Relaxed structures from a DFT study of a C dangling bond (backed by three Si, a C adatom over a second-layer C) near the interface of nitrided SiO2 on the polar faces of 4H-SiC

They can include metastable forms and reference structures, such as a clean host or a free molecule. Learned potentials proposed many of the starting structures, and made any amorphous part.

A reaction's end (C83H3N13O62Si122), relaxed in HSE06:
283
Lattice="11.0972 0 0 -0.4268 11.089 0 -0.4669 -0.38 26.8402" pbc="T T T"
C 7.99 0.7 0.56
C 2.033 2.06 0.729
C 3.289 7.291 0.705
C 0.205 7.943 0.694
C 10.131 2.938 0.819
C 6.337 6.517 0.765
N 5.008 1.376 0.948
C 1.215 5.058 0.884
N 8.375 8.786 0.911
N 5.407 9.565 0.892
N 10.546 10.969 0.919
N 7.097 3.607 0.994
N 4.196 4.283 0.996
N 9.248 5.822 1.03
N 2.452 10.248 0.963
Si 9.732 1.132 1.327
Si 5.027 7.853 1.305
Si 1.993 8.549 1.348
Si 10.047 9.286 1.314
Si 7.105 10.006 1.276
Si 1.579 0.323 1.377
Si 6.684 1.901 1.37
Si 3.762 2.588 1.384
Si 0.767 3.331 1.443
Si 2.947 5.516 1.443
Si 8.047 7.075 1.422
Si 4.141 10.757 1.385
Si 8.777 4.135 1.452
Si 5.844 4.777 1.455
Si -0.16 6.248 1.485
C 9.685 1.132 3.228
C 4.993 7.773 3.215
C 1.992 8.496 3.243
C 10.127 9.237 3.224
C 7.13 10.029 3.201
C 1.579 0.378 3.264
C 6.712 1.855 3.258
C 3.714 2.59 3.276
C 0.748 3.333 3.308
C 8.832 4.087 3.316
C 5.857 4.828 3.318
C 2.883 5.564 3.309
C -0.119 6.287 3.333
C 7.978 7.056 3.294
C 4.143 10.732 3.268
Si 6.277 0.139 3.892
Si 3.288 0.869 3.905
Si 0.301 1.603 3.897
Si 8.408 2.351 3.902
Si 5.428 3.088 3.91
Si 2.455 3.829 3.925
Si 10.549 4.56 3.934
Si 7.557 5.328 3.934
Si 4.584 6.063 3.918
Si 1.591 6.786 3.92
Si 9.69 7.537 3.917
Si 6.699 8.298 3.873
Si 3.709 9.005 3.877
Si 0.723 9.737 3.885
Si 8.839 10.485 3.857
C 6.276 0.137 5.79
C 3.291 0.872 5.796
C 0.301 1.606 5.786
C 8.413 2.349 5.792
C 5.433 3.092 5.797
C 2.448 3.834 5.806
C 10.55 4.568 5.811
C 7.558 5.324 5.812
C 4.581 6.063 5.802
C 1.588 6.79 5.807
C 9.688 7.537 5.801
C 6.695 8.282 5.778
C 3.711 9.003 5.781
C 0.727 9.735 5.78
C 8.836 10.478 5.761
Si 1.582 0.369 6.402
Si 9.69 1.108 6.398
Si 6.707 1.859 6.421
Si 3.729 2.599 6.415
Si 0.737 3.334 6.413
Si 8.833 4.083 6.41
Si 5.852 4.823 6.426
Si 2.877 5.563 6.42
Si -0.128 6.303 6.414
Si 7.979 7.05 6.423
Si 4.995 7.784 6.422
Si 2.008 8.512 6.427
Si 10.118 9.257 6.415
Si 7.129 9.998 6.41
Si 4.141 10.728 6.417
C 1.584 0.364 8.281
C 9.69 1.103 8.275
C 6.706 1.862 8.309
C 3.734 2.603 8.292
C 0.737 3.337 8.293
C 8.827 4.089 8.281
C 5.848 4.822 8.313
C 2.879 5.562 8.296
C -0.133 6.309 8.289
C 7.981 7.045 8.314
C 4.992 7.778 8.312
C 2.006 8.511 8.323
C 10.119 9.261 8.307
C 7.127 9.995 8.303
C 4.139 10.727 8.312
Si -0.116 -0.105 8.934
Si 7.986 0.629 8.934
Si 4.997 1.366 8.939
Si 2.036 2.078 8.886
Si 10.093 2.838 8.864
Si 7.131 3.593 8.936
Si 4.144 4.327 8.949
Si 1.164 5.097 8.889
Si 9.268 5.805 8.932
Si 6.272 6.547 8.944
Si 8.412 8.773 8.939
Si 5.42 9.495 8.946
Si 3.288 7.279 8.957
Si 0.292 8.022 8.951
Si 2.43 10.236 8.954
C 2.046 2.068 10.745
C 10.084 2.836 10.712
C 1.165 5.109 10.748
C -0.109 -0.096 10.837
C 7.988 0.635 10.829
C 4.992 1.367 10.832
C 7.138 3.599 10.828
C 9.272 5.802 10.832
C 6.275 6.546 10.838
C 8.414 8.781 10.831
C 5.413 9.485 10.845
C 4.147 4.33 10.855
C 3.279 7.271 10.861
C 0.278 8.018 10.858
C 2.422 10.23 10.864
Si 0.732 3.335 11.139
Si 9.709 1.145 11.433
Si 6.699 1.874 11.437
Si 8.866 4.065 11.434
Si 7.99 7.049 11.432
Si 1.59 0.396 11.501
Si 3.704 2.601 11.459
Si 5.865 4.823 11.476
Si 2.844 5.541 11.489
Si -0.121 6.277 11.486
Si 4.985 7.752 11.491
Si 1.984 8.496 11.484
Si 10.117 9.282 11.473
Si 7.119 10.001 11.451
Si 4.139 10.727 11.459
C 0.733 3.33 12.862
C 9.726 1.173 13.33
C 6.683 1.887 13.305
C 7.999 7.061 13.295
C 7.108 10.011 13.335
C 4.135 10.713 13.348
C 3.687 2.614 13.366
C 8.903 4.051 13.351
C 5.906 4.833 13.39
C 2.823 5.503 13.425
C -0.129 6.253 13.438
C 4.967 7.722 13.411
C 1.966 8.485 13.368
C 10.111 9.315 13.381
C 1.59 0.419 13.487
Si 6.254 0.164 13.94
Si 0.358 1.842 13.886
Si 8.406 2.359 13.919
Si 2.209 3.737 13.878
Si -0.374 4.383 13.89
Si 7.666 5.334 13.917
Si 3.682 8.983 13.924
Si 8.801 10.557 13.939
Si 3.334 0.891 13.999
Si 5.421 3.13 13.985
Si 9.677 7.585 13.951
Si 6.699 8.265 13.963
Si 4.551 5.962 14.051
Si 1.565 6.733 14.079
Si 0.717 9.745 14.062
C 0.733 3.3 15.175
H 6.714 8.26 15.443
O 7.963 5.459 15.529
O 3.483 8.942 15.545
O 3.64 0.974 15.622
O 8.388 2.193 15.557
O 8.547 10.743 15.572
N 6.298 0.417 15.681
N 5.373 3.107 15.747
O 4.549 5.674 15.691
N 9.507 7.782 15.663
N 0.735 9.43 15.806
N 1.631 6.799 15.858
Si 7.919 0.759 16.183
Si 5.055 1.47 16.284
H 0.717 3.272 16.263
Si 2.127 8.442 16.281
Si 8.993 6.326 16.424
Si 5.015 4.497 16.73
O 10.363 5.45 16.693
Si -0.617 8.78 16.69
Si 0.611 6.264 17.174
O 6.127 5.18 17.704
O 8.226 6.773 17.744
O 0.029 7.689 17.716
O 7.911 0.871 17.761
O 3.93 3.933 17.838
O 2.579 8.444 17.809
O 9.786 9.703 17.821
O 4.902 1.519 17.899
Si 6.883 6.348 18.519
O 1.155 5.664 18.603
O 5.967 7.673 18.696
O 0.28 0.666 18.829
Si 3.998 2.586 18.75
O 2.515 1.991 18.956
Si 10.017 10.48 19.214
Si 7.622 0.379 19.261
Si 2.463 8.862 19.347
O 6.028 10.337 19.307
O 2.069 10.428 19.38
Si 1.721 0.748 19.567
Si 5.534 8.839 19.733
O 8.999 -0.256 19.768
O 7.447 5.806 19.924
Si 0.682 6.381 20.022
O 3.944 8.776 19.971
O 7.415 1.72 20.131
O 10.144 6.208 20.12
O 1.427 7.842 20.078
O 4.617 2.782 20.221
O -0.377 9.833 20.562
Si 8.808 5.507 20.746
O 8.925 3.879 20.848
O 6.21 8.466 21.143
O 1.418 0.883 21.166
Si 7.916 2.7 21.329
O 1.191 5.675 21.393
Si 5.128 2.608 21.74
Si 0.21 10.697 21.828
O 6.545 3.38 21.882
O 5.445 1.075 22.172
O 8.569 6.105 22.218
O 7.62 10.412 22.159
O 8.637 1.833 22.494
Si 6.617 9.206 22.501
O 10.528 0.069 22.773
O 3.995 3.118 22.755
O 1.262 9.935 22.798
Si 8.971 0.332 23.002
Si 1.294 5.78 22.997
O 5.339 9.818 23.268
O 7.347 8.146 23.428
Si 5.293 0.239 23.549
O 1.843 4.368 23.522
Si 7.735 6.596 23.489
O 2.338 6.918 23.46
O 6.402 5.701 23.686
O -0.09 6.108 23.753
O 3.734 0.215 23.882
Si 3.189 3.664 24.032
Si 2.038 10.366 24.16
O 8.619 0.016 24.567
O 4.583 7.318 24.683
O 6.146 0.869 24.794
O 4.197 4.685 24.776
Si 5.292 5.867 24.836
O 8.645 6.534 24.803
Si 2.989 7.527 24.797
O 2.557 9.058 24.925
O 1.518 0.144 25.131
O 2.647 2.546 25.07
Si 10.128 6.047 25.109
O -0.046 2.17 25.232
O 8.281 2.361 25.367
Si 7.608 0.864 25.523
O 9.978 4.471 25.489
Si 1.432 1.662 25.692
Si 9.739 2.912 25.843
O 2.546 6.721 26.141
O -0.297 7.138 26.142
O 6.103 5.877 26.225
H 0.788 4.684 26.635

A reaction's end (C83H3N13O62Si122), relaxed in HSE06:
283
Lattice="11.0972 0 0 -0.4268 11.089 0 -0.4669 -0.38 26.8402" pbc="T T T"
C 7.994 0.703 0.562
C 2.035 2.063 0.732
C 3.291 7.291 0.7
C 0.206 7.946 0.689
C 10.135 2.941 0.821
C 6.339 6.518 0.76
N 5.012 1.379 0.95
C 1.219 5.06 0.885
N 8.377 8.789 0.909
N 5.41 9.569 0.891
N 10.549 10.972 0.921
N 7.1 3.61 0.995
N 4.199 4.286 0.997
N 9.251 5.825 1.029
N 2.455 10.252 0.965
Si 9.735 1.136 1.327
Si 5.029 7.856 1.299
Si 1.996 8.551 1.342
Si 10.05 9.289 1.312
Si 7.108 10.01 1.274
Si 1.583 0.326 1.378
Si 6.687 1.904 1.37
Si 3.765 2.591 1.384
Si 0.771 3.334 1.444
Si 2.95 5.518 1.443
Si 8.049 7.078 1.418
Si 4.144 10.761 1.384
Si 8.78 4.137 1.452
Si 5.847 4.78 1.453
Si -0.157 6.251 1.482
C 9.689 1.136 3.229
C 4.997 7.776 3.212
C 1.996 8.499 3.239
C 10.13 9.241 3.223
C 7.134 10.033 3.2
C 1.583 0.382 3.265
C 6.716 1.859 3.259
C 3.718 2.593 3.277
C 0.751 3.336 3.309
C 8.836 4.09 3.317
C 5.861 4.831 3.317
C 2.887 5.567 3.309
C -0.116 6.29 3.332
C 7.982 7.06 3.291
C 4.147 10.736 3.268
Si 6.281 0.143 3.891
Si 3.291 0.872 3.905
Si 0.305 1.607 3.897
Si 8.412 2.355 3.902
Si 5.432 3.092 3.911
Si 2.459 3.832 3.925
Si 10.553 4.563 3.933
Si 7.561 5.332 3.932
Si 4.588 6.066 3.915
Si 1.595 6.79 3.917
Si 9.693 7.541 3.914
Si 6.703 8.302 3.869
Si 3.714 9.008 3.873
Si 0.727 9.741 3.883
Si 8.843 10.489 3.856
C 6.281 0.141 5.791
C 3.295 0.875 5.798
C 0.305 1.61 5.788
C 8.417 2.354 5.794
C 5.437 3.096 5.798
C 2.453 3.836 5.806
C 10.555 4.572 5.811
C 7.562 5.329 5.81
C 4.586 6.067 5.799
C 1.593 6.795 5.804
C 9.693 7.542 5.799
C 6.7 8.288 5.776
C 3.716 9.007 5.778
C 0.733 9.74 5.78
C 8.841 10.484 5.761
Si 1.586 0.373 6.405
Si 9.695 1.113 6.399
Si 6.712 1.862 6.422
Si 3.732 2.602 6.417
Si 0.741 3.338 6.413
Si 8.838 4.088 6.409
Si 5.857 4.827 6.423
Si 2.882 5.566 6.416
Si -0.122 6.309 6.411
Si 7.984 7.056 6.419
Si 5.001 7.788 6.418
Si 2.014 8.517 6.423
Si 10.123 9.264 6.413
Si 7.135 10.004 6.41
Si 4.146 10.731 6.417
C 1.589 0.369 8.288
C 9.695 1.111 8.279
C 6.711 1.866 8.312
C 3.736 2.604 8.295
C 0.74 3.341 8.296
C 8.831 4.096 8.279
C 5.852 4.825 8.309
C 2.885 5.565 8.292
C -0.127 6.316 8.286
C 7.987 7.053 8.31
C 5.001 7.783 8.306
C 2.014 8.517 8.319
C 10.125 9.27 8.306
C 7.135 10.002 8.304
C 4.147 10.73 8.315
Si -0.113 -0.097 8.939
Si 7.994 0.637 8.94
Si 5.002 1.369 8.942
Si 2.038 2.083 8.894
Si 10.094 2.846 8.866
Si 7.135 3.599 8.934
Si 4.149 4.328 8.945
Si 1.17 5.102 8.886
Si 9.273 5.812 8.926
Si 6.279 6.551 8.938
Si 3.298 7.282 8.947
Si 0.299 8.031 8.943
Si 8.42 8.78 8.937
Si 5.43 9.499 8.945
Si 2.438 10.239 8.956
C 10.079 2.85 10.714
C 1.169 5.114 10.745
C 7.999 0.646 10.841
C 4.995 1.368 10.837
C 2.041 2.073 10.761
C 7.14 3.605 10.826
C 4.15 4.325 10.848
C 9.276 5.814 10.824
C 6.283 6.547 10.83
C 3.294 7.269 10.845
C 0.289 8.033 10.844
C 8.425 8.79 10.829
C 5.43 9.486 10.843
C -0.109 -0.083 10.852
C 2.432 10.233 10.873
Si 0.723 3.342 11.142
Si 6.701 1.883 11.438
Si 8.861 4.084 11.438
Si 7.995 7.058 11.425
Si 1.589 0.398 11.498
Si 9.719 1.17 11.451
Si 3.703 2.604 11.47
Si 5.864 4.825 11.47
Si 2.854 5.54 11.479
Si -0.116 6.297 11.464
Si 4.998 7.751 11.484
Si 2.001 8.485 11.469
Si 10.127 9.289 11.474
Si 7.136 10.01 11.456
Si 4.158 10.724 11.46
C 0.7 3.38 12.868
C 6.67 1.898 13.306
C 8.001 7.075 13.285
C 2.008 8.426 13.345
C 7.145 10.025 13.342
C 4.186 10.688 13.348
C 9.719 1.221 13.364
C 3.666 2.605 13.376
C 8.888 4.092 13.355
C 5.894 4.832 13.377
C 2.838 5.489 13.394
C -0.123 6.319 13.399
C 4.989 7.715 13.4
C 10.131 9.33 13.385
C 1.732 0.251 13.474
Si 6.287 0.164 13.946
Si 8.363 2.403 13.934
Si 2.175 3.756 13.911
Si -0.383 4.52 13.893
Si 7.636 5.358 13.914
Si 3.706 8.955 13.925
Si 3.418 0.863 14.005
Si 5.401 3.136 13.99
Si 4.549 5.957 14.043
Si 9.669 7.606 13.951
Si 6.712 8.276 13.961
Si 8.83 10.579 13.967
Si 0.098 2.22 14.097
Si 1.59 6.697 14.063
Si 0.766 9.616 14.06
H 1.081 0.762 14.235
C 0.734 3.566 15.369
H 6.715 8.275 15.44
O 7.871 5.506 15.527
O 3.489 8.868 15.539
O 3.673 0.943 15.625
O 8.377 2.22 15.569
O 8.576 10.771 15.594
N 6.323 0.42 15.685
N 5.371 3.106 15.748
O 4.538 5.663 15.679
N 9.487 7.789 15.658
N 1.63 6.712 15.829
N 0.772 9.35 15.797
Si 7.935 0.776 16.199
Si 5.076 1.469 16.293
Si 2.146 8.335 16.29
Si 8.913 6.358 16.43
Si 4.992 4.493 16.734
O 10.229 5.437 16.707
Si -0.573 8.706 16.698
Si 0.583 6.091 17.121
O 6.095 5.182 17.711
O 8.133 6.854 17.726
O 0.077 7.577 17.664
O 7.913 0.873 17.776
O 3.916 3.915 17.838
O 2.634 8.345 17.806
O 9.872 9.639 17.838
O 4.913 1.514 17.903
Si 6.827 6.364 18.527
O 1.119 5.56 18.588
Si 3.977 2.565 18.743
O 5.875 7.656 18.731
O 0.209 0.667 18.886
O 2.507 1.938 18.932
Si 10.005 10.43 19.233
Si 7.605 0.335 19.259
Si 2.429 8.817 19.321
O 5.974 10.334 19.288
O 1.974 10.367 19.272
Si 1.691 0.712 19.542
O 8.522 10.7 19.73
Si 5.474 8.848 19.751
O 7.428 5.808 19.912
Si 0.658 6.325 19.982
O 1.396 7.791 20.039
O 3.886 8.81 20.012
O 10.12 6.181 20.094
O 7.431 1.665 20.152
O 4.59 2.756 20.218
O -0.396 9.804 20.596
Si 8.788 5.488 20.727
O 8.9 3.861 20.826
O 1.467 0.823 21.156
O 6.179 8.492 21.15
Si 7.907 2.679 21.327
O 1.166 5.651 21.378
Si 5.11 2.587 21.733
Si 0.216 10.679 21.839
O 6.529 3.357 21.864
O 5.429 1.056 22.177
O 8.562 6.078 22.206
O 7.634 10.412 22.169
O 8.633 1.839 22.51
Si 6.623 9.21 22.507
O 10.541 0.096 22.773
O 3.986 3.106 22.753
O 1.25 9.912 22.825
Si 8.98 0.338 23.01
Si 1.285 5.771 22.978
O 5.361 9.818 23.302
O 2.331 6.908 23.449
O 7.358 8.133 23.409
O 1.838 4.364 23.516
Si 7.736 6.581 23.476
Si 5.293 0.234 23.563
O 6.399 5.692 23.681
O -0.093 6.106 23.745
O 3.735 0.195 23.903
Si 3.183 3.659 24.027
Si 2.034 10.351 24.177
O 8.626 0.021 24.576
O 4.577 7.309 24.675
O 6.146 0.881 24.8
O 4.194 4.678 24.772
Si 5.289 5.86 24.83
O 8.642 6.522 24.794
Si 2.981 7.51 24.79
O 2.547 9.039 24.941
O 1.517 0.137 25.147
O 2.644 2.543 25.068
Si 10.129 6.046 25.101
O -0.046 2.165 25.234
O 8.282 2.368 25.372
Si 7.61 0.87 25.525
O 9.987 4.472 25.492
Si 1.432 1.659 25.693
Si 9.743 2.914 25.844
O 2.546 6.702 26.138
O -0.301 7.141 26.137
O 6.1 5.875 26.221
H 0.792 4.685 26.636
